DFT results

Formula  Space group  System  Theory  Remark  Result
PdAuAgIn  I-4m2  -  HSE06  -  near-Fermi-level density of states (DOS, window half-width ≈ 0.2 eV) 0.302 states/eV per atom; average band velocity magnitude at EF 12.18 10⁵ m/s
WC-type MoP  -  +0.5% (0001) biaxial strain  LDA  -  near-Fermi-level density of states (DOS, window half-width ≈ 0.2 eV) 0.422 states/eV per atom; average band velocity magnitude at EF 5.859 10⁵ m/s
Fe3Al2Pb  P-3m1  -  r2SCAN+SOC  -  near-Fermi-level density of states (DOS, window half-width ≈ 0.2 eV) 0.870 states/eV per atom; largest local magnetic moment (spin contribution) 2.091 μ_B; maximum magnitude of the site-projected orbital moment 0.092 μ_B
YCu4Si2  I4/mmm  -  PBEsol  -  near-Fermi-level density of states (DOS, window half-width ≈ 0.2 eV) 0.296 states/eV per atom
Ni2Ga2Sn  P-3m1  ε_biax = -4.5% in the (0001) plane, all other strains zero  LDA  -  near-Fermi-level density of states (DOS, window half-width ≈ 0.2 eV) 0.228 states/eV per atom; ΔE vs. the undeformed cell 64.32 meV/atom; mean in-plane normal stress in the tension-positive convention -17.67 GPa
BaMg3  Pmmm  -  PBEsol+D3(BJ)  -  near-Fermi-level density of states (DOS, window half-width ≈ 0.2 eV) 0.768 states/eV per atom
V2Se  P4/nmm  on the lattice of V2Te  r2SCAN+D3(BJ)  -  near-Fermi-level density of states (DOS, window half-width ≈ 0.2 eV) 0.836 states/eV per atom
La2AsTe  P4/mmm  -  PBEsol  -  near-Fermi-level density of states (DOS, window half-width ≈ 0.2 eV) 0.414 states/eV per atom; average band velocity magnitude at EF 6.412 10⁵ m/s; shear modulus (VRH average) 35.60 GPa; Young's modulus (Voigt–Reuss–Hill average) 90.86 GPa; single-crystal elastic constant C11 113.2 GPa; single-crystal elastic constant C12 72.87 GPa
Mo2MnVPt4  Cmmm  -  AM05  -  near-Fermi-level density of states (DOS, window half-width ≈ 0.2 eV) 0.855 states/eV per atom; degree of spin polarisation around EF 7.14 %; largest local magnetic moment (spin contribution) 2.977 μ_B
CuAg4In3  P-6m2  -  HSEsol  doubtful  near-Fermi-level density of states (DOS, window half-width ≈ 0.2 eV) 0.318 states/eV per atom
K2NiF4-type Sr2VO4  -  ε_biax = +3% in the (001) plane, all other strains zero  r2SCAN+SOC  -  near-Fermi-level density of states (DOS, window half-width ≈ 0.2 eV) 0.424 states/eV per atom; largest local magnetic moment (spin contribution) 1.007 μ_B; maximum magnitude of the site-projected orbital moment 0.040 μ_B
MAX-phase Ta2GaC  -  -  r2SCAN+rVV10  -  near-Fermi-level density of states (DOS, window half-width ≈ 0.2 eV) 0.350 states/eV per atom